HSE06 on r2SCAN geometries gives an O atom (bonded to 3 In and 1 Zn; 3.07 Å from the defect) at an O vacancy holding one H (charge +1; as H on metal; the missing O was bonded to 2 In and 2 Zn; nearest metals Zn at 1.9 Å, Zn at 1.9 Å, In at 2.1 Å, In at 2.5 Å and Zn at 3.7 Å) in non-crystalline In–Ga–Zn oxide with [In]:[Ga]:[Zn] = 3:1:1 (remark: such values missed their lab check; a learned potential made the glass) a ¹⁷O NMR quadrupolar coupling parameter C_Q of 1.05 MHz.
LAK on r2SCAN geometries gives an O atom (bonded to 3 In; 3.68 Å from the defect) at an O vacancy (charge +2; the missing O was bonded to 4 In; nearest metals In at 2.2 Å, In at 2.4 Å, In at 2.7 Å, In at 2.7 Å and In at 3.3 Å) in In-Ga-O in the amorphous phase (In:Ga at. ratio 3:1) (remark: such values missed their lab check; a learned potential made the glass; includes a lasting rearrangement of the glass) a ¹⁷O NMR quadrupolar coupling parameter C_Q of 5.70 MHz.
r²SCAN gives an O atom (bonded to 1 In, 1 Ga and 1 Zn; to 2 In, 1 Ga and 1 Zn without the defect; 3.01 Å from the defect) at an O vacancy holding one H (charge -1; as H on metal; the missing O was bonded to 2 In and 2 Zn; nearest metals Zn at 1.8 Å, Zn at 2.0 Å, In at 2.1 Å, In at 2.6 Å and Zn at 3.8 Å) in a-InGaZnO4 (remark: such values missed their lab check; a learned potential made the glass; it may ionize in a larger cell; metals trap two of the electrons, and in HSE06 such forms are almost never as stable as charge +1) a ¹⁷O NMR quadrupolar coupling parameter C_Q of 4.91 MHz and a quadrupolar asymmetry of 0.75.
r²SCAN gives an O atom (bonded to 3 Ga; 2.90 Å from the defect) at an O vacancy (charge 0; the missing O was bonded to 3 Ga; nearest metals Ga at 1.4 Å, Ga at 1.7 Å, Ga at 2.3 Å, Ga at 3.3 Å and Ga at 3.4 Å) in amorphous Ga2O3 (remark: such values missed their lab check; a learned potential made the glass; includes a lasting rearrangement of the glass) a ¹⁷O NMR quadrupolar coupling parameter C_Q of 5.97 MHz and a quadrupolar asymmetry of 0.31.
HSE06 on r2SCAN geometries predicts that an O atom (bonded to 2 In and 1 Ga; to 3 In and 1 Ga without the defect; 3.85 Å from the defect) at interstitial H (charge -1; as H on metal; nearest metals Ga at 1.6 Å, In at 2.0 Å, Ga at 2.7 Å, In at 2.7 Å and Ga at 3.3 Å) in In-Ga-O in the amorphous phase (In:Ga at. ratio 1:1) (remark: such values missed their lab check; a learned potential made the glass; usually not the lowest form at this charge) has a ¹⁷O NMR quadrupolar coupling parameter C_Q of 4.85 MHz.
r²SCAN gives an O atom (bonded to 3 In; 3.57 Å from the defect) at interstitial H (charge -1; as H on metal; nearest metals In at 1.8 Å, In at 2.8 Å, Zn at 2.9 Å, Ga at 3.2 Å and In at 3.2 Å) in amorphous In-Ga-Zn oxide (In:Ga:Zn = 10:1:1) (remark: such values missed their lab check; a learned potential made the glass; usually not the lowest form at this charge; includes a lasting rearrangement of the glass; the sign means little, as η is near 1) a ¹⁷O NMR quadrupolar coupling parameter C_Q of -4.75 MHz and a quadrupolar asymmetry of 0.98.
LAK on r2SCAN geometries gives an O atom (bonded to 2 In, 1 Ga and 1 Zn; 2.83 Å from the defect) at interstitial H (charge +1; as a hydroxyl; nearest metals Zn at 2.5 Å, Ga at 2.6 Å, In at 2.6 Å, Ga at 2.8 Å and Ga at 2.8 Å) in amorphous In-Ga-Zn oxide (In:Ga:Zn = 1:4:1) (remark: such values missed their lab check; a learned potential made the glass; includes a lasting rearrangement of the glass) a ¹⁷O NMR quadrupolar coupling parameter C_Q of -2.94 MHz.
HSE06 on r2SCAN geometries predicts that an O atom (bonded to 1 In, 1 Ga and 1 Zn at 1.83 to 2.09 Å) in non-crystalline In–Ga–Zn oxide with [In]:[Ga]:[Zn] = 2:3:1 (defect-free quenched configuration #6) (remark: such values missed their lab check; a learned potential made the glass) has a ¹⁷O NMR quadrupolar coupling parameter C_Q of 4.69 MHz.
r²SCAN predicts that an O atom (bonded to 2 Ga; 3.60 Å from the defect) at an O vacancy (charge +2; the missing O was bonded to 2 Ga and 2 Zn; nearest metals Ga at 2.2 Å, Ga at 2.4 Å, Zn at 2.5 Å, Zn at 2.8 Å and Ga at 3.4 Å) in Ga-Zn-O in the amorphous phase (Ga:Zn at. ratio 5:1) (remark: such values missed their lab check; a learned potential made the glass) has a ¹⁷O NMR quadrupolar coupling parameter C_Q of 5.27 MHz and a quadrupolar asymmetry of 0.45.
r²SCAN predicts that an O atom (bonded to 4 Zn; 3.24 Å from the defect) at an O vacancy (charge 0; the missing O was bonded to 4 Zn; nearest metals Zn at 1.6 Å, Zn at 1.7 Å, Zn at 1.8 Å, Zn at 1.8 Å and Ga at 3.5 Å) in non-crystalline In–Ga–Zn oxide with [In]:[Ga]:[Zn] = 1:1:4 (remark: such values missed their lab check; a learned potential made the glass) has a ¹⁷O NMR quadrupolar coupling parameter C_Q of 2.26 MHz and a quadrupolar asymmetry of 0.57.
LAK on r2SCAN geometries predicts that an O atom (bonded to 3 Ga; 2.42 Å from the defect) (the lower in coupling of 2 such) at an O vacancy with two H 4.2 and 7.2 Å away (charge +2; as one H on metal and a hydroxyl; the missing O was bonded to 3 Ga; the metals nearest to the vacant site are Ga at 1.9 Å, Ga at 2.2 Å, Ga at 2.3 Å, Ga at 3.0 Å and Ga at 3.0 Å) in In-Ga-O in the amorphous phase (In:Ga at. ratio 1:5) (remark: such values missed their lab check; a learned potential made the glass) has a ¹⁷O NMR quadrupolar coupling parameter C_Q of 5.06 MHz.
LAK on r2SCAN geometries gives an O atom (bonded to 1 In and 3 Zn; 1.96 Å from the defect) at two interstitial H from a split H2 (charge 0; as one H on metal and a hydroxyl; the metals nearest to either H are Zn at 1.6 Å, Zn at 1.7 Å, Zn at 2.5 Å, Zn at 2.5 Å and In at 2.7 Å) in In-Zn-O in the amorphous phase (In:Zn at. ratio 1:3) (remark: such values missed their lab check; a learned potential made the glass; includes a lasting rearrangement of the glass) a ¹⁷O NMR quadrupolar coupling parameter C_Q of 4.36 MHz.
r²SCAN predicts that an O atom (bonded to 2 In and 2 Ga at 2.03 to 2.29 Å) in In-Ga-O in the amorphous phase (In:Ga at. ratio 2:1) (defect-free quenched configuration #4) (remark: such values missed their lab check; a learned potential made the glass) has a ¹⁷O NMR quadrupolar coupling parameter C_Q of 2.71 MHz and a quadrupolar asymmetry of 0.80.
HSE06 on r2SCAN geometries predicts that an O atom (bonded to 1 In, 1 Ga and 2 Zn; 3.71 Å from the defect) at interstitial H (charge -1; as a hydroxyl; nearest metals Ga at 2.2 Å, Zn at 2.3 Å, In at 2.4 Å, In at 3.0 Å and In at 3.0 Å) in amorphous In-Ga-Zn oxide (In:Ga:Zn = 2:1:1) (remark: such values missed their lab check; a learned potential made the glass; it may ionize in a larger cell; metals trap two of the electrons, and in HSE06 such forms are almost never as stable as charge +1) has a ¹⁷O NMR quadrupolar coupling parameter C_Q of 3.16 MHz.
LAK on r2SCAN geometries gives an O atom (bonded to 1 Ga and 3 Zn; 2.90 Å from the defect) at an O vacancy holding one H (charge +1; as H on metal; the missing O was bonded to 1 Ga and 3 Zn; nearest metals Zn at 1.7 Å, Zn at 2.0 Å, Ga at 2.1 Å, Zn at 2.9 Å and Ga at 3.4 Å) in Ga-Zn-O in the amorphous phase (Ga:Zn at. ratio 1:1) (remark: such values missed their lab check; a learned potential made the glass) a ¹⁷O NMR quadrupolar coupling parameter C_Q of -3.09 MHz.
LAK on r2SCAN geometries gives an O atom (bonded to 2 In and 1 Ga; 3.07 Å from the defect) at interstitial H (charge -1; as H on metal; nearest metals In at 1.8 Å, In at 2.0 Å, Zn at 2.4 Å, Zn at 2.7 Å and In at 3.2 Å) in non-crystalline In–Ga–Zn oxide with [In]:[Ga]:[Zn] = 2:1:2 (remark: such values missed their lab check; a learned potential made the glass; usually not the lowest form at this charge) a ¹⁷O NMR quadrupolar coupling parameter C_Q of 3.86 MHz.